Compound	System	Method	Remark	Result
clean TiN(100)	reaction SiH3(NSi2H6) → SiH2(NSi2H6)* + H* at a full inhibitor layer of aniline (bound by aniline → C6H6N* + ½ H2; 4.5 per nm²), 1.78 nm² cell	optB88-vdW//r2SCAN+rVV10	not checked against measurements	transition-state energy (relative to the separated reactants) 1.50 eV; shift of the transition-state energy by the inhibitor (inhibited less uninhibited surface, each at its best site) 2.05 eV; reaction energy (from the separated reactants to the adsorbed products) 1.48 eV
bare Cu(111)	reaction [C8H20NSi]* + Ru(EtCp)2 → EtCp* + [C8H20NSi]Ru(EtCp)* (Ru(EtCp)2 = bis(ethylcyclopentadienyl)ruthenium) at a full inhibitor layer of butyl(dimethylamino)dimethylsilane (bound by SiMe2(nBu)(NMe2) → SiC8H20N* + ½ H2; 1.3 per nm²), 1.48 nm² cell	rev-vdW-DF2//r2SCAN+rVV10	not checked against measurements; an unconfirmed saddle	transition-state energy (relative to the separated reactants) 2.03 eV; activation barrier (from the adsorbed state) 2.81 eV
bare tungsten(110)	reaction AlEt3 → AlEt2* + Et* (AlEt3 = triethylaluminium) at a full inhibitor layer of butanethiol (bound by BuSH → C4H9S* + ½ H2; 6.1 per nm²), 1.48 nm² cell	rev-vdW-DF2//r2SCAN+rVV10	not checked against measurements; from a constrained structure, not a true saddle	transition-state energy (relative to the separated reactants) 4.63 eV; activation barrier (from the adsorbed state) 5.09 eV; shift of the transition-state energy by the inhibitor (inhibited less uninhibited surface, each at its best site) 6.89 eV
OH-terminated amorphous HfO₂ (6.7 OH nm⁻²)	reaction O-H* + Hf(NMe2)4 → O-Hf(NMe2)3* + HNMe2 (Hf(NMe2)4 = tetrakis(dimethylamido)hafnium) at a full inhibitor layer of isopropanol (bound by iPrOH + OH* → C3H7O* + H2O; 5.0 per nm²), 1.19 nm² cell	optB88-vdW//r2SCAN+rVV10	not checked against measurements; from a constrained structure, not a true saddle; one patch of a glass that a learned potential made	transition-state energy (relative to the separated reactants) 3.42 eV; activation barrier (from the adsorbed state) 4.41 eV; shift of the transition-state energy by the inhibitor (inhibited less uninhibited surface, each at its best site) 5.43 eV
bare ruthenium(0001)	reaction Ru(tmm)(CO)3 → Ru(tmm)(CO)2* + CO* (Ru(tmm)(CO)3 = tricarbonyl(trimethylenemethane)ruthenium) at a full inhibitor layer of imidazole (bound by imidazole → C3H3N2* + ½ H2; 4.4 per nm²), less one molecule per cell,, 1.57 nm² cell	optB88-vdW//r2SCAN+rVV10	not checked against measurements; the inhibitors move aside, over an unknown barrier; the top may be a constrained point on the way into the layer	transition-state energy (relative to the separated reactants) 0.13 eV; shift of the transition-state energy by the inhibitor (inhibited less uninhibited surface, each at its best site) 3.28 eV
methylated a-SiO₂ representing SiOCH, with surface densities of 2.8 nm⁻² for Si-CH₃ and 1.4 nm⁻² for OH	reaction O-H* + SiH(NMe2)3 → O-SiH(NMe2)2* + HNMe2 (SiH(NMe2)3 = tris(dimethylamino)silane) at a full inhibitor layer of (dimethylamino)trimethylsilane (bound by SiMe3(NMe2) + H* → SiC3H9* + C2H7N; 0.7 per nm²), 1.45 nm² cell	HSE06-D3(BJ)//r2SCAN+rVV10	not checked against measurements; one patch of a glass that a learned potential made; the slab may have a lower form	transition-state energy (relative to the separated reactants) 1.33 eV; activation barrier (from the adsorbed state) 2.17 eV; shift of the transition-state energy by the inhibitor (inhibited less uninhibited surface, each at its best site) 1.72 eV; reaction energy (from the separated reactants to the adsorbed products) -0.67 eV; reaction energy (from the separated reactants to the separated products) -0.41 eV